First-principles data

DFT-PBEsol gives interfacial W in the Rh(111)/N-TaN(0001) coincidence interface (N-terminated TaN, WC structure type) (Γ = 1/1.00 atoms/nm², 16:13 interface supercell, twisted by 13.9°, TaN lattice strained 1.5% and 1.5%) (remark: the same calculation in r2SCAN missed its lab check; an idealized interface, with no sites tried inside the TaN; the fracture surfaces are metastable) a change in ideal work of separation per segregant atom, Rice-Wang thermodynamic model, segregant on the Rh fracture surface (negative if embrittling) of 0.00 eV.

DFT-r2SCAN predicts that platinum on a lattice site complexed with oxygen in an interstitial position (Pt_{Si}–O_{i}) in diamond cubic Si (total magnetic moment 0 μB for q = 0 and 1 μB for q = -1) (remark: such energies were too low in their lab check) has a vertical optical ionization energy, electron to the conduction band, initial charge state -1 of 0.16 eV and a vertical transition energy for radiative hole capture, initial charge state -1 of 0.61 eV.

collision-limit rate theory on r2SCAN-D4//ωB97X-D3(BJ) gives TiHBr3 + AlH3 → TiH2Br2 + AlH2Br (gas-phase ligand exchange) (remark: not checked against measurements; no saddle was found, and the real rate may be far lower; the pair may be trapped as a complex) a log10 rate constant (upper bound, cm3 molecule-1 s-1, 100 °C, high-P limit) of -14.6, a log10 rate constant (upper bound, cm3 molecule-1 s-1, 200 °C, high-P limit) of -13.1, a log10 rate constant (upper bound, cm3 molecule-1 s-1, 300 °C, high-P limit) of -12.2 and a log10 rate constant (upper bound, cm3 molecule-1 s-1, 400 °C, high-P limit) of -11.5.

LDA + Kubo-Greenwood on PBEsol geometries predicts that C randomly substituted for Mo in Mo3Si (Pm-3n) (Mo-site fraction 8%, overall site fraction 6.2/100, no phonons, direction-averaged) (remark: many defects may have changed form on relaxing) has a ρ_res of 89.6 uOhm cm and a specific residual resistivity of the defects ρ_0/c of 14 μΩ cm per % of sites.

dielectric-dependent r2SCAN hybrid on r2SCAN geometries predicts that Li on an interstitial site at the 90° Lomer dislocation in C (Fd-3m) (Burgers vector 1/2⟨110⟩, line along ⟨110⟩, glide plane (001), core structure: 5/7 ring, one defect per 10.1 Å of line) (remark: the same calculation in r2SCAN missed its lab check in Si; the crystal between the cell's cores is strongly sheared) has a defect–dislocation interaction energy at E_F = E_g/2 above the VBM, attraction counted as positive, charge 0 at the core and +1 in bulk of 3.67 eV.

BEEF-vdW on rescaled rev-vdW-DF2 geometries gives O diffusion toward the bulk at the Ir(111) surface (most weakly bound atom of a 5.2 atoms/nm² O adlayer (3 per cell), the rest remaining adsorbed, from its most stable subsurface site within 2.15 Å of the surface to its most stable site at a depth of 2.15–4.3 Å) (remark: not checked against measurements; not the effective barrier, as the route passes a lower minimum that would trap the atom) a saddle-point energy relative to the initial site, ZPE not included of 2.71 eV.

r2SCAN with semicore states predicts that a Zn atom (bonded to 4 O at 1.85 to 2.06 Å) in In-Ga-Zn oxide (amorphous, 2:1:3 metal atomic ratio) (melt-quench model no. 6, without defects) (remark: such values missed their lab check; a learned potential made the glass) has a ⁶⁷Zn quadrupole coupling C_Q (eQV_zz/h) of -29.1 MHz.

transition-state theory with Eckart tunneling on r2SCAN-D4//ωB97X-D3(BJ) predicts that the protonolysis reaction Si(OCH3)2(OH)2(g) + H2O(g) → Si(OCH3)(OH)3(g) + CH3OH(g) (remark: the same calculation in ωB97M-V missed its lab check on rates) has a log₁₀ of the rate coefficient in cm³ molecule⁻¹ s⁻¹ at 100 °C in the high-pressure limit of -24.6, a log₁₀ of the rate coefficient in cm³ molecule⁻¹ s⁻¹ at 200 °C in the high-pressure limit of -22.6, a log₁₀ of the rate coefficient in cm³ molecule⁻¹ s⁻¹ at 300 °C in the high-pressure limit of -21.2 and a log₁₀ of the rate coefficient in cm³ molecule⁻¹ s⁻¹ at 400 °C in the high-pressure limit of -20.2.

r2SCAN+rVV10 gives a free-standing (100) film of 8 cation layers cut from tetragonal (P42/nmc) Hf0.5Zr0.5O2 (indexed on a 3.6 × 3.6 × 5.2 Å cell, Hf and Zr in alternate planes, with 5 H2O taken up on each face per 37 Å² cell) (remark: not checked against measurements; it may have no barrier to the lower form; only metastable) a cation layer 1–2 spacing change vs. bulk (layer 1 at surface, avg. of both sides) of -6.2 %, a cation layer 2–3 spacing change vs. bulk (layer 1 at surface, avg. of both sides) of 3.5 %, a cation layer 3–4 spacing change vs. bulk (layer 1 at surface, avg. of both sides) of -2.1 % and a cation layer 4–5 spacing change vs. bulk (layer 1 at surface, avg. of both sides) of 2.3 %.

r2SCAN+rVV10 predicts that a freestanding (001)-oriented monoclinic ZrO2 (P21/c) thin film with a thickness of 6 cation layers (2×1 surface cell, unpassivated surfaces, 2 Sc_Zr and 1 V_O per 54 Å² supercell, dopants in the central layers of the slab) (remark: not checked against measurements; the doped film is only metastable; includes a rearrangement of a face) has a scandium dissolution energy (bixbyite Sc2O3 in, monoclinic ZrO2 out) of 0.679 eV per Sc and an absolute change in vacuum-level offset upon doping of 0.25 eV.

r2SCAN+rVV10 predicts that a bilayer of GaSe-type Ga2SSe (S-Ga-Ga-Se from the bottom) on GaS in AbbA CaaC stacking (sites lettered from the bottom, anions in capitals, strained to a common lattice) (remark: not checked against measurements) has a stacking energy relative to AbbA BccB of 0.19 meV per unit cell, a perpendicular distance between facing atomic planes of neighbouring layers of 3.178 Å, a dipole potential step (upper vacuum relative to lower vacuum) of 222.7 mV, an interlayer shear mode (SM) frequency for rigid layers of 15.6 cm^-1, an out-of-plane rigid-layer mode frequency of 28.4 cm^-1 and an electron transfer from the bottom layer to the top layer of -0.49 ×10¹² cm⁻².

r2SCAN + T-matrix and Boltzmann transport gives an antimony atom occupying a zinc lattice site (SbZn) in ZnTe (F-43m) ([defect] = 1×10²⁰ cm⁻³, q = +1, ignoring scattering from mobile carriers) (remark: this method missed its lab check on dopants that give free carriers) a mean phonon-defect scattering rate τ⁻¹ at 0.5 THz from the mass perturbation V_M alone of 0.020 ns⁻¹, a mean phonon-defect scattering rate τ⁻¹ at 1 THz from the mass perturbation V_M alone of 0.79 ns⁻¹, a mean phonon-defect scattering rate τ⁻¹ at 1.5 THz from the mass perturbation V_M alone of 14 ns⁻¹ and a mean phonon-defect scattering rate τ⁻¹ at 2 THz from the mass perturbation V_M alone of 9.1 ns⁻¹.

r2SCAN+rVV10 gives a C atom (in C2H6In; bonded to 3 H and In; one of 2 alike) of the adsorbed product of the step InMe3 → InMe2* + Me* on bare Cu(111) slab (surface coverage 1.14 nm⁻²) (remark: the product may have lower forms) a C-H bond distance of 1.09 Å, a C-In bond distance of 2.18 Å and a perpendicular height above the outermost heavy atom of the adsorbate-free substrate of 3.4 Å.

LC-ωPBE-D3(BJ)/SMD//B3LYP-D4 gives OH⁻ attack on a SiF3-OSi(OH)3 cluster representing SiO2 with Si–O bond rupture in aqueous medium (microsolvated by 4 extra waters, 1 mol/L etchant, associative route) (remark: this method missed its lab check; the change with temperature is unreliable) a base-10 logarithm of the per-bond Eyring rate in s⁻¹ at 80 °C and an etchant concentration of 1 mol L⁻¹ of 3.3.

rev-vdW-DF2 predicts that the reaction TiCpCl3* + Si* → TiCpCl2* + SiCl* on Si-terminated TiSi(210) (axes b < c < a) (remark: this method missed its lab check; the saddle is only one stage's, and another may be higher; DFT didn't follow the whole path) has an E_a relative to separately adsorbed reactants of 0.59 eV.

LAK on r2SCAN geometries gives an O atom (bonded to 2 Ga and 2 Zn; 2.79 Å from the defect) at interstitial H (charge -1; as H on metal; nearest metals Ga at 1.6 Å, Ga at 2.5 Å, Zn at 2.7 Å, Ga at 2.8 Å and Zn at 3.0 Å) in amorphous Ga-Zn oxide (Ga:Zn = 1:1) (remark: such values missed their lab check; a learned potential made the glass; usually not the lowest form at this charge; includes a lasting rearrangement of the glass; the sign means little, as η is near 1) a ¹⁷O quadrupolar coupling constant C_Q of -2.97 MHz.

LDA on PBEsol geometries gives atomic site-swapping disorder in Cu2Al3 (P-3m1) (S_LRO = 0.00, versus 1 for the ordered crystal and 0 for random site occupancy) (remark: the lattice partly rebuilt itself on relaxing; a cell changed shape, which a film might not allow; not fully relaxed) a g(E_F), electronic density of states per atom at the Fermi level of 0.31 states/(eV atom) and an E − E_perfect per atom of 0.128 eV atom⁻¹.

r2SCAN+rVV10 gives the reaction Bi(CH3)3(g) → Bi(CH3)2* + CH3* (dissociative adsorption; Bi(CH3)2 goes to the As atom and CH3 to the In atom) at two bonded surface atoms (bare In and bare As) on clean (110) surface of InAs (surface cell area 1.57 nm²) a d(Bi–As) at the TS (bond formed) of 3.16 Å, a d(C–In) at the TS (bond formed) of 2.29 Å, a d(Bi–C) at the TS (bond cleaved) of 3.02 Å and a lower bound on the imaginary frequency of the transition state of 142 cm^-1.

DFT-HSE06 gives an iridium atom occupying a zirconium lattice site (IrZr) in baddeleyite (ZrO2) (charge +1, spin 1, about C1 symmetry, nucleus: Zr with 7 O at 2.02 to 2.37 Å, 3.43 Å from the atom with the most spin) (remark: hardly checked against measurements for such a metal; the ground state is unsure; the isotropic part lacks core polarization) a ⁹¹Zr anisotropic hyperfine coupling constant b (A∥ = a + 2b) of -0.75 MHz.

r2SCAN-D4/SMD//B3LYP-D4 predicts that the aqueous cleavage of the Si-C bond of SiF3-CH2NH2 (a cluster model of a low-k film, as made or after a plasma) by OH⁻ (3 further explicit waters, etchant at 1 mol/L, associative path) (remark: this method missed its lab check; the change with temperature is unreliable) has a base-10 logarithm of the per-bond Eyring rate in s⁻¹ at 80 °C and an etchant concentration of 1 mol L⁻¹ of -2.8.

ωB97X-D3(BJ) gives the gas-phase protolysis Rh(EtCp)(cod) + CH3OH → Rh(CH3O)(cod) + EtCpH (EtCpH: 1-ethylcyclopentadiene, cod: 1,5-cyclooctadiene) a new Rh–O bond length in the first product of 1.97 Å, a Mayer bond order of the first product's new rhodium–oxygen bond of 0.61, a charge on Rh in the first product from Hirshfeld population analysis of 0.34 e, a newly formed H–C bond distance in product 2 of 1.11 Å and a Mayer bond order of the new H-C bond in the second product of 0.92.

HSE06 on r2SCAN geometries gives a Ga atom (bonded to 4 O; 2.37 Å from the defect) at interstitial H (charge -1; as a hydroxyl; nearest metals Ga at 2.4 Å, Ga at 2.5 Å, Ga at 2.6 Å, Ga at 3.0 Å and In at 3.1 Å) in In-Ga-Zn oxide (amorphous, 1:4:1 metal atomic ratio) (remark: such values missed their lab check; a learned potential made the glass; metals trap two of the electrons, and in HSE06 such forms are almost never as stable as charge +1) a ⁷¹Ga NMR quadrupolar coupling parameter C_Q of 9.3 MHz.

DFT-PBEsol predicts that the band of the antisymmetric Rh-O stretch of O bonded to three Rh (4 modes per cell) at the reacting site after the step O2 → O* + O* (O2 dissociates at its O-O bond) on bare rhodium (111) substrate (1.0 nm² supercell) (remark: the product may have lower forms) has a bond length averaged over the stretching bonds of 1.978 Å.

DFT-r2SCAN predicts that an O atom (bonded to 2 In and 1 Zn; 3.41 Å from the defect) at an O vacancy with one H 2.0 Å away (charge -1; as H on metal; the missing O was bonded to 1 In and 3 Zn; the metals nearest to the vacant site are In at 1.6 Å, Zn at 1.9 Å, Zn at 2.1 Å, Zn at 2.6 Å and Zn at 3.3 Å) in indium zinc oxide (amorphous, 1 In per 1 Zn) (remark: not checked against measurements; a learned potential made the glass; it may ionize in a larger cell; metals trap two of the electrons, and in HSE06 such forms are almost never as stable as charge +1; without the cell's charged background, about 0.2 eV higher per unit of positive charge; with the core hole its sign may differ) has an O 1s BE shift (initial state only) vs. mean O BE of the defect-free film of -0.64 eV and a change in the atom's initial-state O 1s binding energy on introducing the defect of 0.00 eV.